r2SCAN+U and HSE06 predicts that Cr2P4O13 (space group P21/c) has an ε_s of 6.0.